DFT results

When the reaction Ru(chd)* + O* → Ru* + cyclo[CH(O)CH2CH2CHCHCH]* on Ru(10-11) (chd: 1,3-cyclohexadiene) is calculated with r2SCAN+rVV10//rev-vdW-DF2 (remark: this method puts whole depositions too far uphill), the reaction energy relative to isolated adsorbed species, without coadsorbate interactions is 0.85 eV.